{"compound": "Tl2S(0001) surface", "space_group": "P6_3/mmc", "method": "r2SCAN+rVV10", "γ_surf [J/m2]": 0.15}
{"compound": "Fr2SiO3(010) surface", "space_group": "C2/m", "method": "PBEsol", "γ_surf [J/m2]": 0.19}
{"compound": "Re4Mo5W3Ti2(111) surface", "space_group": "P4/mmm", "method": "PBEsol", "γ_surf [J/m2]": 3.41}
{"compound": "La6BiS7", "space_group": "R3", "system": "(10-10) surface", "method": "r2SCAN", "γ_surf [J/m2]": 0.64}
{"compound": "Pt2MgBaO6(101) surface", "space_group": "Pnma", "method": "r2SCAN", "remark": "may be polar", "γ_surf [J/m2]": 1.15}
{"compound": "Fe2Cu2Y4Sr2O13(71-2) surface", "space_group": "C2/c", "method": "r2SCAN+U", "γ_surf [J/m2]": 1.10}
{"compound": "YNaB8(311) surface", "space_group": "Cmmm", "method": "r2SCAN", "γ_surf [J/m2]": 1.95}
{"compound": "TcMo2(10-10) surface", "space_group": "P-3m1", "method": "r2SCAN+rVV10", "γ_surf [J/m2]": 3.34}
{"compound": "half-Heusler IrHfSb(100) surface", "space_group": "F-43m", "method": "r2SCAN", "γ_surf [J/m2]": 2.03}
{"compound": "CsAu3SnSi2Te6", "space_group": "P3", "system": "(10-10) surface", "method": "r2SCAN+rVV10", "γ_surf [J/m2]": 0.22}
{"compound": "Zn15Li2Na2(01-12) surface", "space_group": "R-3m", "method": "r2SCAN", "γ_surf [J/m2]": 0.87}
{"compound": "SiS2", "space_group": "I-42d", "system": "(110) surface", "method": "r2SCAN", "γ_surf [J/m2]": 0.37}
{"compound": "Sn2Na2S3(011) surface", "space_group": "Cm", "method": "r2SCAN+rVV10", "γ_surf [J/m2]": 0.39}
{"compound": "AlGaLiSiSb(10-11) surface", "space_group": "R3m", "method": "r2SCAN", "γ_surf [J/m2]": 0.78}
{"compound": "TiPtO4(100) surface", "space_group": "I4_1md", "method": "r2SCAN+U", "γ_surf [J/m2]": 1.26}
{"compound": "RuTcY(011) surface", "space_group": "Imma", "method": "r2SCAN", "γ_surf [J/m2]": 1.92}
{"compound": "Al2Ga2Os4Ge3(110) surface", "space_group": "P-4c2", "method": "r2SCAN", "remark": "may be polar", "γ_surf [J/m2]": 2.13}
{"compound": "Mo2W6V3(010) surface", "space_group": "C2/m", "method": "r2SCAN", "γ_surf [J/m2]": 3.33}
{"compound": "Cd3Te2S(10-10) surface", "space_group": "P31m", "method": "r2SCAN", "γ_surf [J/m2]": 0.24}
{"compound": "(ClF2)(PF6)", "space_group": "P-1", "system": "(11-1) surface", "method": "r2SCAN+rVV10", "remark": "may be polar", "γ_surf [J/m2]": 0.29}
{"compound": "Na3BeF5", "space_group": "I4/mcm", "system": "(111) surface", "method": "r2SCAN", "remark": "perhaps lowered by a distortion", "γ_surf [J/m2]": 0.51}
{"compound": "BaNa2O(112) surface", "space_group": "P4/nmm", "method": "r2SCAN", "γ_surf [J/m2]": 0.29}
{"compound": "Zn2Nb(20-21) surface", "space_group": "P6_3/mmc", "method": "r2SCAN", "γ_surf [J/m2]": 2.03}
{"compound": "Ba3Sc4O9", "space_group": "R-3", "system": "(01-12) surface", "method": "r2SCAN", "γ_surf [J/m2]": 0.93}